RbInP2O7 [P2_1/c, #14], (110) slab, terminated by O over a half layer of Rb2O2 and Rb, from the bulk band edges
functional: r²SCAN
ionization potential: 7.00 eV

farringtonite-type Co3(PO4)2, (011) slab, terminated by O (out of PO) over Co, O, P (out of PO) and O, from the bulk band edges
functional: HSE06
ionization potential: 7.77 eV

C3H6N7NaO2 [C2/c, #15], (11-2) slab, terminated by H (out of CH2NO2) over N (out of HN2), N, C (out of CN2), CN, 2 N (out of CN2), HN (out of HN2), CNO (out of CH2NO2), Na2H5 (out of Na2H6), CH2NO2, HN2, N, CN2, CN, CN, CN2, N, HN2, CH2NO2 and Na2H6, from the bulk band edges
functional: HSE06
ionization potential: 7.63 eV

MgMo3S4 [P-1, #2], (100) slab, terminated by Mg over S, from the bulk band edges
functional: HSE06
ionization potential: 5.06 eV

Sr3Sn2O7 [Cmcm], (001) surface, ending in half a plane of O over Sr3Sn2O3, from the bulk band edges
functional: HSE06
ionization potential: 7.43 eV

ordered Ga0.25Al0.75N [Cm, #8], (10-1) slab, terminated by GaAlN2 over Al2N2, from the bulk band edges
functional: r²SCAN
ionization potential: 6.16 eV

NiMn(SeO4)2 [P-3m1], (10-12) surface, ending in O over 2 O, from the bulk band edges
functional: r2SCAN+U
ionization potential: 8.12 eV

ordered CaSe0.8S0.2 [Immm, #71], (001) slab, terminated by a half layer of CaSe over CaSe, CaSe and CaSe, from the bulk band edges
functional: r2SCAN+rVV10
ionization potential: 5.04 eV

NdNiB5O10 [P2_1/c, #14], (10-2) slab, terminated by O over Nd, from the bulk band edges
functional: HSE06
remark: 4f levels left out
ionization potential: 6.78 eV

Sr3ScCrO6 [R-3c], (10-11) surface, ending in half a plane of Cr over O, from the bulk band edges
functional: r2SCAN+U
ionization potential: 3.89 eV

ordered Sb2Se2.25S0.75 [P-1, #2], (001) slab, terminated by 2 Se over 2 Sb and 2 Se, from the bulk band edges
functional: r2SCAN+rVV10
ionization potential: 5.35 eV

Ba3IrO6 [C2/m], (11-1) surface, ending in O over BaIrO2, from the bulk band edges
functional: HSE06
ionization potential: 4.63 eV